Simulation summary

Compound	Symmetry	System	Theory	Remark	Equilibrium activation enthalpy of vacancy-assisted diffusion, with its most stable site as the zero of energy [eV]
rhenium	P6$_{3}$/mmc, #194	Pd impurity	PBEsol on r²SCAN geometries	the same calculation in r2SCAN missed its lab check on differences between solutes	5.35
Ag	Fm-3m	dissolved Na	r2SCAN	this method missed its lab check on differences between solutes	1.33